crystal & symmetry & system & method & result \\
\hline
CuNbCl$_{6}$ & P3 & - & r2SCAN+D4 & mean atomic volume 25 Å³/atom \\
MoS$_{2}$ & P6$_{3}$/mmc & - & r2SCAN+D4 & computed min. direct gap 1.80 eV \\
NiCuAu2 & P4/mmm & - & r2SCAN & volumetric mass density 15.10 g/cm³; cohesive energy of the solid 3.82 eV per atom; D(E$_{F}$) 0.44 per eV per atom \\
Cs4NaBiSe & R3m & - & HSE06 & computed energy gap 0.2 eV \\
NaGaSi$_{2}$N$_{4}$ & I-4 & - & HSE06 & computed energy gap 4.2 eV \\
GaTeI & Pnnm & - & r2SCAN+D4 & mean atomic volume 35 Å³/atom \\
MgNiGa$_{5}$ & P4/mmm & - & r2SCAN, from the optical spectrum & free-carrier plasma frequency ω$_{p}$ 6.99 eV \\
ordered Ga$_{0.75}$Al$_{0.25}$ & Pm-3m & - & r2SCAN & volumetric mass density 5.71 g/cm³; formation energy ΔE$_{cp}$ relative to the most competing phases 132 meV per atom; D(E$_{F}$) 0.45 per eV per atom \\
Cu2HgI4 & I-4 & gap: HSE06, wavelength: 589, thickness: 500 & r2SCAN+D4 & computed Kane energy parameter of the lowest vertical band-to-band transition 1.79 eV \\
Na3F2 & P-3m1 & - & PBE & magnetization M 0.0 μ_B/atom \\
ScMgCu$_{4}$ & F-43m & - & r2SCAN & mean atomic volume 14 Å³/atom \\
CaB$_{2}$C$_{2}$ & I4/mcm & - & PBEsol, at 300 K with vibrations & atomic volume at room temperature with phonon contributions (PBEsol) 10.48 Å³/atom \\